First-principles data

## HfVSe3Te in No. 6, no spin
r²SCAN+D3(BJ) results
average DOS within approximately ±0.4 eV of the Fermi level: 0.657 states/eV per atom

## CrRh3 in No. 221, spins parallel
LDA results
average DOS within approximately ±0.4 eV of the Fermi level: 0.984 states/eV per atom
degree of spin polarisation around E_F: 32.28 %
largest local magnetic moment (spin contribution): 1.405 μ_B

## YRh6Ge4 in No. 187
PBEsol results
average DOS within approximately ±0.4 eV of the Fermi level: 0.427 states/eV per atom

## TaMo3S8 in No. 44
GFN1-xTB (tight binding) results
average DOS within approximately ±0.4 eV of the Fermi level: 0.380 states/eV per atom

## Ru6Al4SiGe in C2/m, -1% uniaxial strain along [100]
WC results
average DOS within approximately ±0.4 eV of the Fermi level: 0.563 states/eV per atom

## Sc6Zn5Al in Cmmm
r2SCAN results
average DOS within approximately ±0.4 eV of the Fermi level: 0.686 states/eV per atom

## Mn2Ga2Si in No. 164, no spin
mBEEF results
average DOS within approximately ±0.4 eV of the Fermi level: 1.244 states/eV per atom

## VSb3Se8 in No. 166
LDA results
average DOS within approximately ±0.4 eV of the Fermi level: 0.421 states/eV per atom
degree of spin polarisation around E_F: 14.13 %
largest local magnetic moment (spin contribution): 0.968 μ_B

## CrGeO4 in No. 113, on the lattice of MoGeO4
r2SCAN results
average DOS within approximately ±0.4 eV of the Fermi level: 0.221 states/eV per atom
degree of spin polarisation around E_F: 97.55 %
largest local magnetic moment (spin contribution): 2.312 μ_B

## L12 TiPd3 in Pm-3m
PBEsol results
remark: doubtful: the average over energy may be far from the value at the Fermi level itself, and can even change the other way
average DOS within approximately ±0.4 eV of the Fermi level: 0.884 states/eV per atom

## Ba2Co3P3 in Immm
PBEsol results
average DOS within approximately ±0.4 eV of the Fermi level: 0.876 states/eV per atom
degree of spin polarisation around E_F: -8.22 %
largest local magnetic moment (spin contribution): 0.841 μ_B

## PtCuO4 in No. 109
HSE06 results
average DOS within approximately ±0.4 eV of the Fermi level: 0.096 states/eV per atom
degree of spin polarisation around E_F: -97.11 %
largest local magnetic moment (spin contribution): 1.138 μ_B

## ordered YAuSi0.25Ge0.75 in No. 8, +1.2% biaxial strain in the (010) plane
HISS results
average DOS within approximately ±0.4 eV of the Fermi level: 0.320 states/eV per atom

## Cr5B3 in No. 140, at 6 GPa
PBEsol results
average DOS within approximately ±0.4 eV of the Fermi level: 0.775 states/eV per atom

## ordered Sr0.5Ca0.5Ni4Sn2 in No. 97, +2.4% biaxial strain in the (110) plane
WC results
average DOS within approximately ±0.4 eV of the Fermi level: 0.758 states/eV per atom

## Ba3MnBi2O9 in No. 164
r2SCAN results
average DOS within approximately ±0.4 eV of the Fermi level: 0.089 states/eV per atom
degree of spin polarisation around E_F: 7.57 %
largest local magnetic moment (spin contribution): 2.893 μ_B